Computed values

| formula | symmetry | system | measured | theory | calculated bandgap energy [eV] |
|---|---|---|---|---|---|
| Ba1 Ca1 Pt1 | #129 | - | - | r²SCAN+rVV10 | 0.00 |
| Au4 Mg3 Y2 (101̄0) surface | #164 | film 12.3 angstroms in thickness | - | r2SCAN meta-GGA | 0.00 |
| Ga3 In1 P2 Sb2 | #5 | - | - | MS2 | 0.86 |
| MgSc2N | P63/mmc | (10-10) surface, 13.9 Å film | - | v2-sregTM | 0.00 |
| Al2Ga3NP4 | C2 | - | - | TASK | 2.33 |
| Ru2 Si1 (100) surface | #12 | film 19.4 angstroms in thickness | - | HSE06 hybrid DFT | 0.00 |
| Ge2 Ni2 Ti1 Zr1 | #115 | - | - | PBE0 | 1.46 |
| Al1 Ba2 O1 Sr1 | #123 | - | - | HSE06 hybrid DFT | 0.00 |
| Au3 V1 (100) surface | #129 | film 6.2 angstroms in thickness | - | DFT-LDA | 0.00 |
| Co1 Ni1 Pt4 (101) surface | #123 | film 10.5 angstroms in thickness | - | HSE06 hybrid DFT | 0.00 |
| Cu1 Ga2 La1 Pt4 (112̄0) surface | #166 | film 10.6 angstroms in thickness | - | r²SCAN+SOC | 0.00 |
| Cu6V2S4TeSe3 | Cm | - | - | SCAN0 | 2.45 |
| Ge2 Hf3 P1 Zr3 | #189 | - | - | HSE06 hybrid DFT | 0.00 |
| Ag4 Nb1 Pt1 | #10 | - | - | rev-vdW-DF2 | 0.00 |
| Bi1 Cu1 S3 Sr1 | #63 | - | - | r2SCAN meta-GGA | 1.79 |
| Si1 Sn1 Te3 | #162 | - | - | HSE06 hybrid DFT | 0.00 |
| LN-type zinc metastannate | - | - | band gap = 3.4 eV | HSE06 hybrid DFT | 3.15 |
| Cd1 Hg1 Mg2 Se3 Te1 | #1 | - | - | DFT (PBEsol) | 0.97 |
| B2 Ba2 Ca1 Se6 | #12 | - | - | M08-SO | 4.36 |
| K2N2Cl | C2/m | (010) surface, 12.6 Å film | - | v2-sregTM | 0.00 |
| Cd1 Na2 Se4 Si1 | #82 | - | - | HSEsol | 2.90 |
| CaCO3 | P-1 | (001) surface, 18.7 Å film | - | HISS | 7.10 |
| Ga1 O3 Si1 | #162 | - | - | SCAN+rVV10 | 4.29 |
| Ge1 S2 Sn1 | #14 | - | - | HSE06 hybrid DFT | 1.52 |